Computed values

* WAl$_{4}$ intermetallic (P1, no. 1), tungsten-site bismuth (Bi$_\text{W}$) (11-fold site), substituted fraction x = 1/6: r2SCAN density of states within about 0.4 eV of the Fermi level 0.288 states/eV per atom
* L12 Rh$_{3}$Ta, tantalum-site iron (Fe$_\text{Ta}$), substituted fraction x = 1/8: r2SCAN substitution energy 2.29 eV
* URhAl intermetallic (P$\bar{6}$2m, no. 189), rhodium-site silver (Ag$_\text{Rh}$) (next to 6 Al and 3 U), substituted fraction x = 1/9: MACE-MPA-0 (machine-learned potential) substitution energy 2.35 eV
* Ni3Si (I4/mmm), neutral Ni vacancy (site 1 of 3), 32-atom cell, Ni-rich: r2SCAN defect formation energy 1.36 eV